Simulation summary

Ti2WCo3Ge3 in Amm2 by DFT (PBEsol) -> mean density of states in a window of roughly ±0.4 eV centred on EF 0.828 states/eV per atom, DOS spin polarization near EF -3.10 %, maximum site-projected spin moment 0.359 μ_B
UPd2Ge2 (100) in I4/mmm, 4.1-Å-thick slab by DFT (PBEsol) (remark: not the ground state; doubtful: the result may have an error that comes from the set-up or the analysis) -> maximum site-projected spin moment 2.279 μ_B
AgCuGeSe3 in Cc, (010) surface, 6.0 Å film by HISS -> VBM depth below vacuum 6.01 eV
Ag2SiTe3 in Cm, Hg substituting for Ag, 1 in 12 by r2SCAN meta-GGA (remark: doubtful) -> energy of substitution 0.67 eV
ordered ZnSe0.25Te0.75 in Pmm2, neutral missing tellurium atom (site 2 of 2), supercell of 32 atoms by DD-RSH-CAM -> theoretical largest eigenvalue gap in the neighborhood of the Fermi level 2.370 eV, theoretical energy separation between the highest filled and lowest empty states 2.370 eV
Sr3PtGa3Ge2 (10-10) in P-62m, 12.4-Å-thick slab by HSE12s -> theoretical band gap 0.00 eV
AlPS3Se in P1 by SOGGA11-X -> theoretical band gap 4.98 eV
SbP5 in P21/m, (001) surface, 10.8 Å film by r2SCAN meta-GGA -> VBM depth below vacuum 4.99 eV
CoAg2Cu2 in I4/mmm by DFT (PBEsol) -> heat of formation 0.17 eV atom⁻¹
Ta3W in R-3m, neutral antisite tantalum on the tungsten sublattice, supercell of 32 atoms, under tungsten-rich conditions by SCAN+rVV10 (remark: doubtful: it includes the strain energy of another functional's geometry) -> formation energy E_f 0.02 eV
HfTa2NbC4 in Pmm2, neutral missing tantalum atom (site 1 of 2), supercell of 32 atoms by DFT-LDA (remark: doubtful) -> mean density of states in a window of roughly ±0.4 eV centred on EF 0.273 states/eV per atom
Tl4ZrS4 in C2/m, Zn substituting for Tl (4-fold site), 1 in 12 by r2SCAN+rVV10 (remark: doubtful: the k-mesh, or the interpolation on it, may be too coarse) -> M_tot per cell 0.333 μ_B, maximum site-projected spin moment 0.014 μ_B